Calculated properties

compound & space group & case & functional & remark & electron work function [eV] \\
\hline
AgAl$_{4}$Cu & P3m1 & (11$\bar{2}$0) face, 7.1 Å thick film & HISS & doubtful & 4.09 \\
MoPd$_{5}$ & Cmmm & (010) face, 11.6 Å thick film & DFT (LDA) & - & 4.86 \\
CaScTaIr2 & I-4m2 & (100) surface, 6.5 Å film & MS-B86bl & - & 3.61 \\
C$_{4}$Zr$_{5}$ & R$\bar{3}$m & (10$\bar{1}$1) face, 11.5 Å thick film & DFT-r2SCAN & - & 3.25 \\
NNi$_{6}$Pd$_{2}$ & - & (111) thin film, slab thickness of about 8 Å, indexed in the ordered cell, Ni atoms nearest the surface replaced with Co & DFT-PBEsol & - & 5.24 \\
Sr2Pt4Si3 & I-4m2 & (100) surface, 4.1 Å film & WC & - & 3.31 \\
BaFe2Si2 & I4/mmm & (101) surface, 7.6 Å film & DFT-r2SCAN & - & 3.22 \\
Ba3CaMg & Cmcm & (001) surface, 12.5 Å film & DFT-PBEsol & - & 2.54 \\
V3Zn3Al & P63/m & (0001) surface, 6.5 Å film & DFT-PBEsol & - & 4.50 \\
YPdAs & Pnma & (100) surface, 13.9 Å film & vdW-DF-cx & - & 2.74 \\
ScInAl & - & (11-20) film, about 14 Å thick & DFT-PBEsol & - & 4.26 \\
V4MoIr5 & P4/mmm & (110) surface, 7.7 Å film & DFT (LDA) & - & 4.62 \\
AgCuLa$_{2}$ & - & (110) thin film, slab thickness of about 8 Å & DFT-PBEsol & - & 3.01 \\
GaNiPt & C2/m & (100) face, 12.0 Å thick film & optPBE-vdW & - & 4.97 \\
TaW2Mo4 & I4mm & (110) surface, 6.7 Å film & DFT-HSE06 & - & 4.80 \\
ruthenium(III) iodide & R$\bar{3}$ & two-dimensional (2D) nanosheet, 5-layer-thick film & r2SCAN+rVV10 & - & 5.56 \\